compound & space group & theory & volume [Å³/atom] \\
\hline
AuPbSeF & P4/nmm & PET-MAD-S 1.6 (machine-learned potential) & 20.5 \\